Simulation summary

transition-state theory on optB88-vdW//r2SCAN+rVV10 run on a-MoO3 surface (4.1 OH nm⁻²) representing the native oxide of molybdenum, H2 adsorbed on a full inhibitor layer of acetic acid (bound by AcOH + OH* → C2H3O2* + H2O; 4.1 per nm²), surface cell area 1.46 nm² (remark: r2SCAN+rVV10 missed its lab check on layers' densities and losses; one patch of a glass that a learned potential made; the reference surface relaxed to a lower form) finished: log10 of the rate constant of molecular desorption in s⁻¹ (150 °C) = 12.7, log10 of the rate constant of molecular desorption in s⁻¹ (250 °C) = 12.7, log10 of the rate constant of molecular desorption in s⁻¹ (350 °C) = 12.7, log10 of the rate constant of molecular desorption in s⁻¹ (450 °C) = 12.6
transition-state theory on rev-vdW-DF2//r2SCAN+rVV10 run on bare TiN(100), reaction C4H4N* + H2 → pyrrole + H* at a full inhibitor layer of pyrrole (bound by pyrrole → C4H4N* + ½ H2; 3.9 per nm²), 1.78 nm² cell, gas at 10 Pa (remark: r2SCAN+rVV10 missed its lab check on layers' densities and losses; a lower path may exist; includes a rearrangement of the surface) finished: log10 of the net rate per site in s⁻¹, ignoring competing reactions (150 °C) = -7.9, log10 of the net rate per site in s⁻¹, ignoring competing reactions (250 °C) = -5.9, log10 of the net rate per site in s⁻¹, ignoring competing reactions (350 °C) = -4.6, log10 of the net rate per site in s⁻¹, ignoring competing reactions (450 °C) = -3.6